{"compound": "γ-CaP2O6", "method": "r2SCAN meta-GGA", "nearest neighbours (P–O) [Å]": 1.48, "nearest neighbours (Ca–O) [Å]": 2.30}
{"compound": "Tl2Ba2O5", "space_group": "Pnma", "method": "r2SCAN meta-GGA", "nearest neighbours (Tl–O) [Å]": 2.07, "nearest neighbours (Ba–O) [Å]": 2.65}
{"compound": "Ag2In2Ga", "space_group": "C2/m", "method": "r2SCAN meta-GGA", "nearest neighbours (Ag–Ga) [Å]": 2.65, "nearest neighbours (Ag–In) [Å]": 2.97}
{"compound": "ThCoBN", "space_group": "P4/nmm", "method": "r2SCAN meta-GGA", "nearest neighbours (B–N) [Å]": 1.54, "nearest neighbours (Co–B) [Å]": 2.10, "nearest neighbours (Th–N) [Å]": 2.50}
{"compound": "C4H2P2OCl4", "space_group": "P-42_1m", "method": "r²SCAN+rVV10", "nearest neighbours (C–H) [Å]": 1.08, "nearest neighbours (C–O) [Å]": 1.36, "nearest neighbours (C–P) [Å]": 1.80, "nearest neighbours (P–Cl) [Å]": 2.07}
{"compound": "K4Sc3RuO8", "space_group": "R-3m", "method": "r2SCAN meta-GGA", "nearest neighbours (Ru–O) [Å]": 2.14, "nearest neighbours (Sc–O) [Å]": 2.14, "nearest neighbours (K–O) [Å]": 2.68}
{"compound": "RbTaSi3O9", "space_group": "P-6c2", "method": "r2SCAN meta-GGA", "nearest neighbours (Si–O) [Å]": 1.61, "nearest neighbours (Ta–O) [Å]": 1.97, "nearest neighbours (Rb–O) [Å]": 2.96}
{"compound": "Rb4Ac3BiS8", "space_group": "R-3m", "method": "r²SCAN+rVV10", "nearest neighbours (Bi–S) [Å]": 2.90, "nearest neighbours (Ac–S) [Å]": 2.98, "nearest neighbours (Rb–S) [Å]": 3.35}
{"compound": "CeScO2Se", "space_group": "P4mm", "method": "r2SCAN meta-GGA", "nearest neighbours (Sc–O) [Å]": 2.09, "nearest neighbours (Ce–O) [Å]": 2.41, "nearest neighbours (Sc–Se) [Å]": 2.62}
{"compound": "LaPd4Sb", "space_group": "Cmmm", "method": "r2SCAN meta-GGA", "nearest neighbours (Pd–Sb) [Å]": 2.66, "nearest neighbours (La–Pd) [Å]": 3.03}
{"compound": "Ti3Co2Pd", "space_group": "P4/mmm", "method": "r2SCAN meta-GGA", "nearest neighbours (Ti–Co) [Å]": 2.57, "nearest neighbours (Ti–Pd) [Å]": 2.76}
{"compound": "Ca5P8", "space_group": "C2/m", "method": "r2SCAN meta-GGA", "nearest neighbours (P–P) [Å]": 2.15, "nearest neighbours (Ca–P) [Å]": 2.87}
{"compound": "Fr2NaScCl6", "space_group": "Fm-3m", "method": "r²SCAN+rVV10", "nearest neighbours (Sc–Cl) [Å]": 2.49, "nearest neighbours (Na–Cl) [Å]": 2.75, "nearest neighbours (Fr–Cl) [Å]": 3.71}
{"compound": "RbIO3", "space_group": "Pmn2_1", "method": "r2SCAN meta-GGA", "nearest neighbours (I–O) [Å]": 1.82, "nearest neighbours (Rb–O) [Å]": 3.10}
{"compound": "hexagonal YPO4", "method": "r2SCAN meta-GGA", "nearest neighbours (P–O) [Å]": 1.53, "nearest neighbours (Y–O) [Å]": 2.30}
{"compound": "CsRbBeI4", "space_group": "P2_1/m", "method": "r²SCAN+rVV10", "nearest neighbours (Be–I) [Å]": 2.41, "nearest neighbours (Rb–I) [Å]": 3.59, "nearest neighbours (Cs–I) [Å]": 3.85}
{"compound": "Ba2Au4ZnSi3", "space_group": "P-4m2", "method": "r2SCAN meta-GGA", "nearest neighbours (Au–Si) [Å]": 2.61, "nearest neighbours (Au–Zn) [Å]": 2.61, "nearest neighbours (Ba–Zn) [Å]": 3.44}
{"compound": "Sc2Pd3Al", "space_group": "P-3m1", "method": "r2SCAN meta-GGA", "nearest neighbours (Pd–Al) [Å]": 2.70, "nearest neighbours (Sc–Pd) [Å]": 2.72}
{"compound": "Ni2InGa", "space_group": "P4/mmm", "method": "r2SCAN meta-GGA", "nearest neighbours (Ni–Ga) [Å]": 2.48, "nearest neighbours (Ni–In) [Å]": 2.74}
{"compound": "K3NpCl7", "space_group": "Cm", "method": "r²SCAN+rVV10", "nearest neighbours (Np–Cl) [Å]": 2.66, "nearest neighbours (K–Cl) [Å]": 3.02}
{"compound": "Ba2BiNpO6", "space_group": "C2/m", "method": "r2SCAN meta-GGA", "nearest neighbours (Np–O) [Å]": 2.14, "nearest neighbours (Bi–O) [Å]": 2.34, "nearest neighbours (Ba–O) [Å]": 2.69}
{"compound": "La3Co2In7", "space_group": "Cmmm", "method": "r2SCAN meta-GGA", "nearest neighbours (Co–In) [Å]": 2.55, "nearest neighbours (La–In) [Å]": 3.28}
{"compound": "Sc4Ni3Si", "space_group": "Pmm2", "method": "r2SCAN meta-GGA", "nearest neighbours (Ni–Si) [Å]": 2.42, "nearest neighbours (Ni–Ni) [Å]": 2.48, "nearest neighbours (Sc–Ni) [Å]": 2.66}
{"compound": "LaSbSe", "space_group": "P4/nmm", "method": "r²SCAN+rVV10", "nearest neighbours (Sb–Sb) [Å]": 3.01, "nearest neighbours (La–Se) [Å]": 3.07}